Crystal  Case  Method  Remark  Result
Si interstitial in a-Ru₃₇Ta₃₇N₂₆  relaxed from the largest voids, mean over sites  r²SCAN  this method missed its lab check; a learned potential made the glass; other atoms move most in some hops; single hops understate the barrier to diffusion  single-hop diffusion barrier, easiest hop 1.09 eV; solution energy at the transition state of the lowest-barrier hop (bulk Si reference) 1.66 eV
adsorbed SiF₂CH₃ on the Ru/Si-terminated (110) surface of CsCl-type RuSi  -  rev-vdW-DF2  -  Bader charge on the adsorbate (net) 0.02 e; work function change upon adsorption at one adsorbate per 0.97 nm² 0.22 eV; highest unscaled harmonic adsorbate frequency ω_max 3021 1/cm
Bi-doped tetragonal (P42/nmc) ZrO₂ with Bi on 18.8% of cation sites and compensating vacancies on 4.69% of O sites  stress-free, one quasi-random Zr26Bi6O61 cell  GGA-PBEsol  not checked against measurements; the tetragonal cell is distorted, and is tetragonal only on average  smallest pseudocubic lattice constant 5.155 Å; intermediate edge length of the pseudocubic cell 5.162 Å; length of the longest pseudocubic cell edge 5.215 Å
reaction [Hg(H₂O)₆]²⁺ + C₂H₇NO ⇌ [Hg(C₂H₇NO)(H₂O)₃]²⁺ + 3 H₂O in aqueous solution  ligand, in any protonation state: ethanolamine  ωB97M-V/SMD//B3LYP-D4 with 12 explicit outer waters  this method missed its lab check; the method's mean absolute error on like measurements is 1.8 log units  decadic logarithm of the complexation constant at 25 °C 8.5; standard reaction Gibbs energy at 25 °C -48.7 kJ/mol
a-Si₃N₄ with 4.3 NH₂/nm² and 4.3 NH/nm²  reaction Si(nBu)(OH)3 → C4H11O3Si* + H* (by O-H scission, opening one of the surface's Si-N bonds; Si(nBu)(OH)3 = butyltrihydroxysilane), 1.16 nm² cell  HSE06-D3(BJ)//r2SCAN+rVV10  not checked against measurements; its edge-sharing tetrahedra may be unusually reactive; one patch of a glass that a learned potential made; the slab has a lower form  E(adsorbed products) − E(separated reactants), with the surface annealed -2.11 eV
LiCl(g) + e⁻ → Li(g) + Cl⁻(g)  -  ωB97M-V//ωB97X-D3(BJ)  not checked against measurements  0 K thermochemical threshold energy 1.25 eV
pristine Al(111)  recoil ejection of Al from the surface, kick 50° from the outward normal at a random open azimuth to the Al atom, which has 9 Al-Al bonds to the surface and is outermost, 0.83 nm² cell at 0 K  r²SCAN  -  mean length of its Al-Al bonds to the surface (before the kick) 2.83 Å; Bader effective charge of the struck aluminum atom before momentum transfer 0.01 e; mean partial charge from Bader analysis on the aluminum attached to it before momentum transfer 0.00 e
TiCl₄/IrO₂(110) adsorption system with a bare substrate  coverage 0.83 per nm², intact  rev-vdW-DF2  the same calculation in r2SCAN+rVV10 missed its lab check; may include a relaxation of the slab itself; partly dissociated, with a bond stretched by over 18%; the thin slab distorts; at best metastable, as a reacted form is lower in r2SCAN+rVV10  E_ad (negative values indicate attraction to the surface) -1.94 eV
N₂(ads) on Si-terminated MoSi₂(112), tetragonal phase  -  detailed balance with unit sticking on optB88-vdW//rev-vdW-DF2  the same calculation in rev-vdW-DF2 missed its lab check on binding energies  log10 of the thermal desorption rate constant k_des in s⁻¹ at 200 °C 11.7; log10 of the thermal desorption rate constant k_des in s⁻¹ at 300 °C 11.9; log10 of the thermal desorption rate constant k_des in s⁻¹ at 400 °C 11.9
a-Ta₂O₅ with a surface OH coverage of 4.7 per nm²  reaction C5H7O2* + H2O → Hacac + OH* at a full inhibitor layer of acetylacetone (enol) (bound by Hacac + OH* → C5H7O2* + H2O; 3.1 per nm²), 1.27 nm² cell  rev-vdW-DF2//r2SCAN+rVV10  r2SCAN+rVV10 missed its lab check on layers' densities and losses; one patch of a glass that a learned potential made; the slab has a lower form  reaction energy with the products still adsorbed, referenced to the separated reactants -0.37 eV; energy of the separated products relative to the separated reactants 0.84 eV; reaction energy between isolated reactants and isolated products, surface annealed 0.71 eV; reaction energy for desorption of the gaseous product 1.21 eV
polar orthorhombic (Pca21) HfO2 with Si on 6.25% of the cation sites  (111) film at -1% biaxial strain, one quasi-random Hf30Si2O64 cell, uniform polarization reversal with the polar and spacer layers swapping roles  r2SCAN+rVV10  another path to the same state is lower  V‡ per cation site 33.98 Å^3; computed band gap E_g (at the transition state) 5.47 eV
aqueous [Co(C₃H₂O₄)(H₂O)₄]⁺ ion  octahedral, singlet, ligand bound by 2 carboxyl O; ligand, in any protonation state: malonate  B3LYP-D4/C-PCM with no outer waters  -  O-H bond distance (most positive H) 0.974 Å; ZPE 418.6 kJ/mol; number of atoms coordinated to Co 6
wurtzite AlN with As on 8.33% of the anion sites  stress-free, Al48N44As4 cell  GGA-PBEsol  -  low-frequency dielectric constant for E ⊥ c, clamped cell 9.28; ε_33^S (static) 11.72
sinoite (Si₂N₂O)  zinc on the silicon site (Zn_Si), charge -1, spin 1/2, about C1 symmetry, nucleus: O with 2 Si at 1.62 to 1.63 Å, 2.66 Å from the atom with the most spin  HSE  -  ¹⁷O principal hyperfine coupling constant (smallest in magnitude) -6.70 MHz; ¹⁷O HFC principal value A_ii (second largest in magnitude) -6.81 MHz; ¹⁷O principal hyperfine coupling constant (largest in magnitude) -16.9 MHz; core spin-polarisation contribution to A_iso(¹⁷O) 2.42 MHz
gadolinium-doped Hf₀.₅Zr₀.₅O₂ in the polar Pca2_1 phase, Gd on 6.25% of cation sites with compensating V_O on 1.56% of O sites  (111) film at +2% biaxial strain, one quasi-random Hf15Zr15Gd2O63 cell, uniform polarization reversal through the tetragonal structure  r2SCAN+rVV10  the tetragonal structure is distorted  mean anion–cation relative displacement 0.488 Å; path-averaged dynamical charge of the anion -1.95 e
Si-I  substitutional nickel impurity (Ni_Si), charge -1, spin 1/2, about Cs symmetry, nucleus: Si with 1 Ni at 2.27 Å and 3 Si at 2.35 to 2.39 Å, 2.27 Å from the atom with the most spin, mean of 2 alike  r2SCAN on HSE06 geometries  not the lowest state that a search found; the ground state is unsure; the isotropic part lacks core polarization  ²⁹Si Fermi contact term -101 MHz; b(²⁹Si) (A∥ = a + 2b) -11.6 MHz
clean iridium (111) surface  ordered monolayer of the phosphonic acid C8H19O3P (R-PO(OH)2 → RPO3H* + ½ H2, R = octyl), 5.24 molecules per nm², 1 per cell  r2SCAN+rVV10 on rev-vdW-DF2 geometries  this kind of calculation missed its lab check; such changes were mostly too negative  ΔWF upon coating -2.72 eV
Σ37 (610)[001] symmetric tilt grain boundary in bcc Mo  -  r²SCAN  -  d_min(Mo-Mo) 2.54 Å
bare anatase TiO2(101)  etch step *Ti + *OH + HBr(g) → *Ti-Br + H2O(g) (HBr turning OH into H2O; once the site has reacted with 1 HBr), 1.16 nm² cell  RPBE//r2SCAN+rVV10  not checked against measurements  reactant adsorption energy (negative if bound) -0.10 eV; energy of the separated products relative to the separated reactants 0.11 eV; ΔE (separated reactants → adsorbed products) -0.09 eV; energy required to desorb the volatile reaction product 0.19 eV
gaseous SiI3N(C(CH3)(NCH3))(CH3)  -  PBE0-D3(BJ)  -  longest silicon-iodine bond length 2.55 Å
Mn + Hf system (two neutral atoms in free space)  lowest electronic state found, spin-unrestricted  scalar-relativistic MP2  unlike r2SCAN's  net number of unpaired electrons at 0.4 Å 1
baddeleyite-type HfO₂  nitrogen–aluminum complex (N_O–Al_Hf), charge -1, spin 1/2, on the O site with 3 Hf at a mean 2.08 Å, about C1 symmetry, nucleus: O with 3 Hf at 2.04 to 2.14 Å, 2.81 Å from the atom with the most spin  r2SCAN on HSE06 geometries  this charge is never the stable one  C_Q(¹⁷O) 0.75 MHz; N↑ − N↓ in the atom's Voronoi cell 0.033 electrons
perovskite BaTiO3 with 7 Zr for Ti in 8 formula units  one quasi-random cell, stress-free, space group R-3, pseudocubic axes a ≤ b ≤ c  LDA  not checked against measurements; functionals disagree on whether it's polar; includes local shifts around the defects  P_ion (formal charges) 0.0 μC/cm²
gas-phase abstraction pathway from NbBr₅ + SiCl₃ to NbBr₄ + SiBrCl₃  -  collision theory for hard spheres 5 Å across  not checked against measurements; no saddle was found, and the real rate may be far lower  log10 of an upper bound on the high-pressure-limit rate coefficient in cm³ molecule⁻¹ s⁻¹ at 100 °C -9.7; log10 of an upper bound on the high-pressure-limit rate coefficient in cm³ molecule⁻¹ s⁻¹ at 200 °C -9.6; log10 of an upper bound on the high-pressure-limit rate coefficient in cm³ molecule⁻¹ s⁻¹ at 300 °C -9.6; log10 of an upper bound on the high-pressure-limit rate coefficient in cm³ molecule⁻¹ s⁻¹ at 400 °C -9.5